Simulation summary

We ran PBE on a 2D form of ordered WS₁.₅Se₀.₅ (+4% in-plane biaxial strain) and found that its average nearest-neighbor distance ⟨dNN⟩ is 2.466 Å, its thickness t measured between outermost atomic centres is 3.217 Å, its shortest bond length from S to its first coordination sphere is 2.438 Å and its maximum first-shell S–neighbour separation r_max is 2.457 Å.
We ran r2SCAN on ZnPbSTe in No. 160 (lattice parameters set to HgZnSTe values) and found that its average nearest-neighbor distance ⟨dNN⟩ is 2.576 Å and its mean distance between the lead site and the 4 closest atoms is 2.908 Å.
We ran r2SCAN on Ti₆CN₅ in No. 10 (uniaxial [010] strain of +3%, laterally clamped) and found that its average nearest-neighbor distance ⟨dNN⟩ is 2.120 Å, its shortest bond length from N to its first coordination sphere is 2.117 Å and its maximum first-shell N–neighbour separation r_max is 2.186 Å.
We ran PBE on Ta₂CdBa₃O₉ in No. 164 ((0001) biaxial strain, ε∥ = +1.5%, ε⊥ = 0) and found that its average nearest-neighbor distance ⟨dNN⟩ is 2.215 Å, its shortest bond length from Ba to its first coordination sphere is 2.964 Å and its maximum first-shell Ba–neighbour separation r_max is 3.065 Å.
When LiCu₂Lu in No. 225 (lattice parameters set to LuCu₂In values) is calculated with PBEsol, the average nearest-neighbor distance ⟨dNN⟩ is 2.791 Å and the mean distance between the lithium site and the 8 closest atoms is 2.791 Å.
We ran PBE on FeO in No. 225 (+3.38% shear deformation between [110] and [001]) and found that its average nearest-neighbor distance ⟨dNN⟩ is 2.156 Å, its shortest bond length from Fe to its first coordination sphere is 2.156 Å and its maximum first-shell Fe–neighbour separation r_max is 2.156 Å.
When ordered SrHf₀.₅Ti₀.₅O₃ in No. 225 (uniaxial [001] strain of -3.6%, laterally clamped) is calculated with PBE, the average nearest-neighbor distance ⟨dNN⟩ is 2.120 Å, the shortest bond length from Ti to its first coordination sphere is 1.888 Å and the maximum first-shell Ti–neighbour separation r_max is 1.976 Å.
When LaBa₃Si₈ in No. 65 (lattice parameters set to Ba₃SrSi₈ values) is calculated with PBEsol, the average nearest-neighbor distance ⟨dNN⟩ is 2.696 Å and the mean distance between the lanthanum site and the 12 closest atoms is 3.385 Å.